First-principles data

Task: estimate the DFT (r2SCAN) result for LiTaO3 in R3c, No. 161 (structure type LiNbO3, tensile axis ∥ [10-1-1], other σij = 0).
Answer: true tensile stress (at 1% tensile strain) 2.40 GPa, true tensile stress (at 2.5% tensile strain) 5.44 GPa, true tensile stress (at 5% tensile strain) 8.88 GPa, true tensile stress (at 6.2% tensile strain) 9.90 GPa, true tensile stress (at 7.5% tensile strain) 10.5 GPa and true tensile stress (at 8.8% tensile strain) 10.6 GPa

Q: What does RPBE give for PtAl2 in Fm-3m, No. 225 (fluorite structure, uniaxial tension along [111], all other stress components relaxed)?
A: The true tensile stress (at 15% tensile strain) is 11.9 GPa.

Task: estimate the DFT-PBEsol result for GaAs in F-43m, No. 216 (uniaxial strain ⊥ (110), zero transverse strain).
Answer: true tensile stress (at 1.2% tensile strain) 1.56 GPa, true tensile stress (at 3% tensile strain) 3.67 GPa, true tensile stress (at 6% tensile strain) 6.71 GPa, true tensile stress (at 9% tensile strain) 9.15 GPa, true tensile stress (at 12% tensile strain) 11.0 GPa and true tensile stress (at 15% tensile strain) 12.4 GPa

Q: What does RPBE give for Ta in Im-3m, No. 229 (tensile loading in the [211] direction, uniaxial stress state)?
A: The true tensile stress (at 1% tensile strain) is 1.67 GPa, the true tensile stress (at 2.5% tensile strain) is 4.18 GPa, the true tensile stress (at 5% tensile strain) is 8.03 GPa, the true tensile stress (at 7.5% tensile strain) is 10.8 GPa, the true tensile stress (at 10% tensile strain) is 12.0 GPa and the true tensile stress (at 12.5% tensile strain) is 13.0 GPa.

Task: estimate the DFT (r2SCAN) result for Al in Fm-3m, No. 225 (relaxed [100] tensile loading at a fixed hydrostatic pressure of 4 GPa, with the pressurized crystal as the stress and strain reference).
Answer: true tensile stress (at 15% tensile strain) 13.6 GPa and true tensile stress (at 17.5% tensile strain) 14.9 GPa

Q: What does DFT (r2SCAN) give for CdTe in F-43m, No. 216 (tensile loading in the [100] direction, uniaxial stress state)?
A: The true tensile stress (at 1% tensile strain) is 0.24 GPa, the true tensile stress (at 2.5% tensile strain) is 0.63 GPa, the true tensile stress (at 5% tensile strain) is 1.35 GPa, the true tensile stress (at 7.5% tensile strain) is 2.14 GPa, the true tensile stress (at 10% tensile strain) is 3.00 GPa and the true tensile stress (at 12.5% tensile strain) is 3.92 GPa.

Q: What does DFT (r2SCAN) give for RuAl in Pm-3m, No. 221 (relaxed [100] tensile loading at a fixed hydrostatic pressure of 4 GPa, with the pressurized crystal as the stress and strain reference)?
A: The true tensile stress (at 15% tensile strain) is 27.0 GPa, the true tensile stress (at 16.4% tensile strain) is 27.9 GPa, the true tensile stress (at 17.5% tensile strain) is 27.2 GPa, the true tensile stress (at 18.1% tensile strain) is 26.6 GPa, the true tensile stress (at 18.8% tensile strain) is 25.6 GPa and the true tensile stress (at 20% tensile strain) is 24.0 GPa.

Task: estimate the DFT (r2SCAN) result for Cu in Fm-3m, No. 225 (uniaxial strain ⊥ (110), zero transverse strain) (remark: past the first instability in r2SCAN).
Answer: true tensile stress (at 15% tensile strain) 19.0 GPa, true tensile stress (at 18% tensile strain) 20.2 GPa, true tensile stress (at 21% tensile strain) 21.0 GPa, true tensile stress (at 24% tensile strain) 21.5 GPa, true tensile stress (at 27% tensile strain) 21.9 GPa and true tensile stress (at 30% tensile strain) 22.2 GPa